Computed values

formula	space group	system	method	remark	result
GeBiSbSe4	-	Mg substituting for Sb in a sheet, 1 in 4	HSE06	doubtful	net magnetic moment of the simulation cell (spin only) 1 μB
ScInNb2O8	P2	neutral F interstitial, 24-atom cell	PBE	-	net magnetic moment of the simulation cell (spin only) 1 μB; maximum local spin moment 0.458 μB
KInTe2	I4/mcm, tetragonal	Ti_In, 1 of 8 replaced	r2SCAN	-	net magnetic moment of the simulation cell (spin only) 1 μB; maximum local spin moment 0.835 μB
ordered Ge0.75Si0.25O2	C2/m, monoclinic	Bi_Ge (site 1 of 2), 1 of 9 replaced	PBE	doubtful	net magnetic moment of the simulation cell (spin only) 0.918 μB
ordered In0.5Ga1.5O3	R3, rhombohedral	neutral V_Ga (site 1 of 3), cell size N_atoms = 40	r2SCAN	-	net magnetic moment of the simulation cell (spin only) 3 μB; maximum local spin moment 0.533 μB
TiV3O8	P2/m, monoclinic	P_O (site 3 of 4), 12.5% P doping	HSE06	-	net magnetic moment of the simulation cell (spin only) 4 μB; maximum local spin moment 1.404 μB
HfTi3O8	C222	In substituting for Ti (site 1 of 2), 1 in 9	PBEsol+U	-	net magnetic moment of the simulation cell (spin only) 1 μB; maximum local spin moment 0.387 μB
ZnO	P42/mnm, tetragonal	P_O, 1 of 16 replaced	PBEsol+D3(BJ)	-	net magnetic moment of the simulation cell (spin only) 1 μB; maximum local spin moment 0.229 μB
Ta2NbVO10	Pm, monoclinic	N_O (site 2 of 10), 10% N doping	r2SCAN	-	net magnetic moment of the simulation cell (spin only) 0.944 μB
Zn3GaAlO6	R3m, rhombohedral	Mg_Ga, 1 of 4 replaced	PBEsol	doubtful	net magnetic moment of the simulation cell (spin only) 0.253 μB; maximum local spin moment 0.042 μB
cubic SrTiO3	-	vanadium on the Ti site, 1 of 8 replaced	LDA+U	-	net magnetic moment of the simulation cell (spin only) 1 μB; maximum local spin moment 0.888 μB
ScIn3O6	R3, rhombohedral	Cd_In (site 3 of 3), 1 of 12 replaced	PBE	-	net magnetic moment of the simulation cell (spin only) 1 μB; maximum local spin moment 0.125 μB
Ga5AlN6	Cm, monoclinic	neutral V_N (site 2 of 6), cell size N_atoms = 36	PBE+D4	doubtful: the moment doesn't fit the electron count, so bands are partly filled on this k-mesh	net magnetic moment of the simulation cell (spin only) 0.555 μB; maximum local spin moment 0.139 μB
Na2NiO2	C2/m	Ga substituting for Ni, 1 in 7	r2SCAN	-	net magnetic moment of the simulation cell (spin only) 1 μB; maximum local spin moment 0.509 μB
rutile SnO2	P42/mnm	neutral Sn vacancy, 24-atom cell	r2SCAN	-	net magnetic moment of the simulation cell (spin only) 4 μB; maximum local spin moment 0.597 μB
ordered Al0.25Ga0.75N	P3m1, trigonal	neutral V_Ga (site 2 of 3), cell size N_atoms = 32	r2SCAN	-	net magnetic moment of the simulation cell (spin only) 3 μB; maximum local spin moment 0.582 μB